DFT results

Within HSE06 hybrid DFT, the (110) surface of YWC2 (Pnma) (7.2 Å film) (remark: doubtful: it includes the strain energy of another functional's geometry) is found to have an E_surf of 2.46 J m-2.

Within r2SCAN meta-GGA, RhPt5 (P4/mmm) is found to have a lattice parameter a of 2.764 Å, a cell parameter along the c axis of 11.80 Å, a D_calc of 19.86 g/cm3, an average nearest-neighbor distance ⟨dNN⟩ of 2.741 Å and a shortest interatomic distance of 2.718 Å.

Substitutional Sc on the Ta site (next to 6 Nb and 2 Ta) in Ta3Nb13 (Amm2) (sublattice concentration 1/6) was studied in r2SCAN meta-GGA, where its lattice parameter a equals 6.618 Å, its lattice parameter b equals 9.365 Å, its cell parameter along the c axis equals 9.372 Å, its average nearest-neighbor distance at the 8-coordinate dopant site equals 2.926 Å and its change in average atomic volume equals 0.687 %.

Substitutional Cu on the Ni site in MgNiSi (P4/nmm) (sublattice concentration 1/8) was studied in r2SCAN+rVV10, where its ΔE_sub equals 0.72 eV.

Within r2SCAN+D3(BJ), V2Se3SN6Cl4 (P1) is found to have a D_calc of 3.280 g/cm3, an average nearest-neighbor distance ⟨dNN⟩ of 1.846 Å, a lattice parameter a of 5.673 Å, a lattice parameter b of 7.048 Å, a cell parameter along the c axis of 7.808 Å and a mean S–neighbor distance (2 nearest neighbors) of 1.557 Å.

Within optB86b-vdW, substitutional Zr on the vanadium site in VCr2AlB4 (Pmmm) (sublattice concentration 1/4) is found to have a N(E) within ~0.4 eV of EF of 0.400 states/eV per atom.

Within r2SCAN meta-GGA, Zr2S (P-3m1) is found to have a N(E) within ~0.2 eV of EF of 0.357 states/eV per atom and a mean Fermi speed of 3.981 10⁵ m/s.

KCeSiS4 (P2_1/m) was studied in HISS, where its computed energy of the lowest unoccupied state relative to the highest occupied state equals 3.930 eV and its maximum local spin moment equals 0.985 Bohr magnetons.

the MnP-type VS(110) surface (8.3-Å-thick slab) was studied in HSE06 hybrid DFT, where its work function φ equals 4.29 eV.

Within r2SCAN meta-GGA, the La3AuGa3Ge2(10-10) surface (P-62m) (12.6-Å-thick slab) is found to have a computed bandgap energy of 0.00 eV.

Within r2SCAN meta-GGA, CaYPt2 (Amm2) is found to have a V/N of 22.4 Å³/atom.

Hf2Ir2CoNiAl2 (P-4m2) was studied in r2SCAN meta-GGA, where its formation enthalpy equals -0.86 eV/atom.

A neutral Ir vacancy in IrCoNi2Al4 (R-3m) (32-atom cell) was studied in DFT (PBEsol), where its N(E) within ~0.4 eV of EF equals 0.491 states/eV per atom, its spin polarization ratio near the Fermi energy equals -5.72 %, its total spin moment ms of the cell equals 2.22 Bohr magnetons and its maximum local spin moment equals 0.468 Bohr magnetons.

A neutral Te-on-Se antisite defect (site 2 of 2) in a sheet of ReSeTe (simulation box of 36 atoms) was studied in r2SCAN meta-GGA (remark: doubtful), where its ionization energy equals 5.06 eV.

Within DFT-LDA, the K2Ag2GeSe4(001) surface (Fddd) (10.7-Å-thick slab) is found to have an ionization energy of 5.03 eV.

Substitutional Ni on the Al site in Ta2AlC MAX phase (sublattice concentration 1/8) was studied in r2SCAN meta-GGA, where its ΔE_sub equals 1.20 eV.

Within r2SCAN meta-GGA, RbCaVI6 (P312) is found to have a V/N of 45.5 Å³/atom.

Within DFT (PBEsol), a neutral vacancy on the O sublattice (site 1 of 2) in NiCr2TiO6 (R3) (simulation box of 40 atoms) is found to have a computed energy of the lowest unoccupied state relative to the highest occupied state of 0.046 eV.

SrTe3 (P-42_1m) was studied in r2SCAN+rVV10, where its V/N equals 32.9 Å³/atom.

Y2Ni4AlSi3 (C222) was studied in DFT-LDA, where its N(E) within ~0.4 eV of EF equals 0.596 states/eV per atom.

Within DFT (PBEsol), In4NP3 (P3m1) is found to have a V/N of 22.8 Å³/atom.

Within HSEsol, the Ir4Cu(101) surface (I4/m) (12.8-Å-thick slab) is found to have a N(E) within ~0.2 eV of EF of 0.570 states/eV per atom.

Within DFT (PBEsol), a (110)-oriented film of VMnAl2 (roughly 12 Å in thickness, outermost Al sites occupied by Ga) (remark: doubtful) is found to have a magnetic moment per atom of 0.16 μB/atom.

Within DFT-LDA, substitutional Zn on the Ge site in Ni2Ge (P6_3/mmc) (sublattice concentration 1/12) (remark: doubtful: it includes the strain energy of another functional's geometry) is found to have a ΔE_sub of 0.04 eV.

Within DFT (PBEsol), a neutral S-on-Br antisite defect in a sheet of ZrS2Br2 (simulation box of 30 atoms) (remark: doubtful) is found to have an ionization energy of 6.03 eV.

Substitutional S on the N site (site 4 of 7) in Zr2Ti2Cr3N7 (R3m) (4.76% S-doped) was studied in PBEsol+DMFT, where its long-time d-shell moment in the paramagnet (maximum over sites) equals 2.557 Bohr magnetons and its maximum instantaneous local moment of a d shell equals 2.860 Bohr magnetons.

Sc2Nb2BiAs (Cmcm) was studied in r2SCAN meta-GGA, where its formation enthalpy equals -0.65 eV/atom.

Within WC, BaMg6Ag4 (P-6m2) is found to have a N(E) within ~0.4 eV of EF of 0.530 states/eV per atom.

Within r2SCAN+D3(BJ), In6TeSeF14 (Cm) is found to have a computed bandgap energy of 2.64 eV.

Within PET-OMat-S (machine-learned potential), a neutral vacancy on the Co sublattice in HfCoGe (P4/nmm) (supercell size: 24 atoms, reference: pure elements) is found to have an E_f of 1.28 eV.

Within r2SCAN meta-GGA, a neutral Pt-on-Rh antisite defect in Mg3RhPt2In3 (P31m) (simulation box of 54 atoms) is found to have a N(E) within ~0.4 eV of EF of 0.408 states/eV per atom.

Ca3SeTe2 (P-3m1) was studied in rev-vdW-DF2, where its computed bandgap energy equals 1.54 eV.